Simulation summary

pseudomorphic Ti on clean cubic TaN(100) (1 ML) was studied in r²SCAN+rVV10 (remark: depends on the slab's thickness, as the crystal is unstable; includes a change of the substrate itself; a soft, vacancy-free slab, unlike the real crystal), where its abs(m_s) per atom in the topmost layer, Hirshfeld partitioning equals 0.47 μ_B.